DFT results

RaZn2Si2 [#139]
functional: r²SCAN
formation energy: -0.24 eV/atom

Cr8O11 [P2]
functional: r2SCAN+U
formation energy: -2.20 eV/atom